Task: estimate the PET-OMat-S (machine-learned potential) result for SnInSr2 (Fm-3m) (remark: without LO-TO splitting).
Answer: highest phonon wavenumber at q = 0 (without LO–TO splitting) 105 cm-1